Simulation summary

Within DFT-LDA, GeAs2S4 [R-3m, no. 166] is found to have a lowest optical phonon at the zone centre (negative if imaginary) of 49.40 cm⁻¹.
Within r²SCAN, CdTl4P4S [R3m, no. 160] (at 1 GPa) is found to have a lowest optical phonon at the zone centre (negative if imaginary) of 24.91 cm⁻¹.
Within r²SCAN, Li2TlPO4 [I-42m, no. 121] is found to have a lowest optical phonon at the zone centre (negative if imaginary) of 52.92 cm⁻¹, a mean electronic relative permittivity of 3.452, a long-wavelength refractive index (mean over directions) of 1.858 and a birefringence (extraordinary less ordinary index) of -0.019.
Within PET-OMat-S (machine-learned potential), Nb4Cr [I4/m] is found to have a lowest optical phonon at the zone centre (negative if imaginary) of 131.7 cm⁻¹.
PtS [P42/mmc] (-1% uniaxial strain along [100]) was studied in r²SCAN, where its lowest optical phonon at the zone centre (negative if imaginary) equals 108.6 cm⁻¹.
Within r²SCAN, FeRuSi8 [Cmmm, no. 65] is found to have a lowest optical phonon at the zone centre (negative if imaginary) of -168.0 cm⁻¹.
Ba2SrMn2O8 [R-3m, no. 166] (+1.5% biaxial strain in the (0001) plane, other dimensions held) was studied in r²SCAN, where its lowest optical phonon at the zone centre (negative if imaginary) equals -53.03 cm⁻¹.
HfPtS2 [R-3m, no. 166] was studied in r²SCAN, where its lowest optical phonon at the zone centre (negative if imaginary) equals 55.58 cm⁻¹.
Sb3GaS4Te2 [Cm, no. 8] (on the lattice of In3GaS4Te2) was studied in GGA-PBEsol, where its lowest optical phonon at the zone centre (negative if imaginary) equals 30.24 cm⁻¹.
In3Al2P2Sb3 [R3m, no. 160] (+3% uniaxial strain along [1-100], other dimensions held) was studied in GGA-PBEsol, where its lowest optical phonon at the zone centre (negative if imaginary) equals 26.65 cm⁻¹.
SnO2 [Pbca, no. 61] (+0.5% biaxial strain in the (001) plane) was studied in CAM-B3LYP (remark: doubtful: this method may have relaxed the cell to another structure than the given one), where its lowest optical phonon at the zone centre (negative if imaginary) equals 75.93 cm⁻¹.
Ba6S5 [C2/m, no. 12] was studied in GGA-PBEsol, where its lowest optical phonon at the zone centre (negative if imaginary) equals 66.64 cm⁻¹.
MgGa2S3Se [P1] was studied in SevenNet-l3i5 (machine-learned potential), where its lowest optical phonon at the zone centre (negative if imaginary) equals 90.11 cm⁻¹.
Within r²SCAN, Cd2Zn2S3Se [Cmm2] (+2.4% uniaxial strain along [010]) is found to have a lowest optical phonon at the zone centre (negative if imaginary) of 53.69 cm⁻¹, a mean electronic relative permittivity of 5.759 and a long-wavelength refractive index (mean over directions) of 2.400.
Ba3Sc4O9 [R-3] was studied in GGA-PBEsol, where its lowest optical phonon at the zone centre (negative if imaginary) equals 52.59 cm⁻¹, its mean electronic relative permittivity equals 4.757, its long-wavelength refractive index (mean over directions) equals 2.181 and its birefringence (extraordinary less ordinary index) equals 0.062.
CdZnSeTe [I212121] was studied in HSE, where its lowest optical phonon at the zone centre (negative if imaginary) equals 48.37 cm⁻¹.
Within r²SCAN, Pb4CGe3 [P-4m2] (-1.5% biaxial strain in the (001) plane) is found to have a lowest optical phonon at the zone centre (negative if imaginary) of 26.62 cm⁻¹.
AgAs3O6 [P2/m] was studied in HSE, where its lowest optical phonon at the zone centre (negative if imaginary) equals -214.9 cm⁻¹.
Within MACE-MPA-0 (machine-learned potential), Ni5AgSn2 [Amm2, no. 38] is found to have a lowest optical phonon at the zone centre (negative if imaginary) of 63.77 cm⁻¹.
Within PET-MAD-S 1.6 (machine-learned potential), LaRu2SiAs [I4mm] is found to have a lowest optical phonon at the zone centre (negative if imaginary) of 96.44 cm⁻¹.
Within PET-OMAD-S (machine-learned potential), Li2BaMg2Ga2 [R-3m, no. 166] is found to have a lowest optical phonon at the zone centre (negative if imaginary) of 61.35 cm⁻¹.
Ni7Cu [Fm-3m] was studied in GGA-PBEsol, where its lowest optical phonon at the zone centre (negative if imaginary) equals 144.7 cm⁻¹.
Within r2SCAN+D3(BJ), Mg2Al2S2Se3 [P-3m1, no. 164] (-4.5% uniaxial strain along [1-100]) is found to have a lowest optical phonon at the zone centre (negative if imaginary) of 37.08 cm⁻¹.
BaHOCl [P6_3mc, no. 186] (on the lattice of BaHOBr) was studied in r²SCAN, where its lowest optical phonon at the zone centre (negative if imaginary) equals 25.48 cm⁻¹, its mean electronic relative permittivity equals 2.545, its long-wavelength refractive index (mean over directions) equals 1.595 and its birefringence (extraordinary less ordinary index) equals -0.030.
Pt2Mo-type VNi2 [Immm] was studied in HSE12, where its lowest optical phonon at the zone centre (negative if imaginary) equals 181.2 cm⁻¹.
CuAsS2 [Pnma] was studied in r²SCAN, where its lowest optical phonon at the zone centre (negative if imaginary) equals 36.11 cm⁻¹, its mean lattice thermal conductivity at 300 K equals 2.858 W/(m K) and its mean lattice thermal conductivity at 300 K with a single isotope of each element equals 2.864 W/(m K).
Within r²SCAN, Li3PTeSe3 [Cm, no. 8] (-0.75% biaxial strain in the (100) plane) is found to have a lowest optical phonon at the zone centre (negative if imaginary) of 47.67 cm⁻¹, a mean electronic relative permittivity of 5.240 and a long-wavelength refractive index (mean over directions) of 2.289.
Si7C [Amm2] (+3.38% shear strain between [100] and [001]) was studied in MACE-MPA-0 (machine-learned potential), where its lowest optical phonon at the zone centre (negative if imaginary) equals 104.2 cm⁻¹.
Within EAM (force field), Ta8Al [I4/mmm, no. 139] (+1% biaxial strain in the (001) plane) is found to have a lowest optical phonon at the zone centre (negative if imaginary) of 67.94 cm⁻¹.
HfIrAuSn [I-4m2, no. 119] was studied in GGA-PBEsol, where its lowest optical phonon at the zone centre (negative if imaginary) equals 72.03 cm⁻¹.
Within HSE, Heusler Co2MnGa (+4.5% uniaxial strain along [111]) (remark: doubtful) is found to have a lowest optical phonon at the zone centre (negative if imaginary) of 144.6 cm⁻¹.
Within GGA-PBEsol, Y6InSnC2 [Fm-3m, no. 225] (on the lattice of Y6SnGeC2) is found to have a lowest optical phonon at the zone centre (negative if imaginary) of 62.62 cm⁻¹.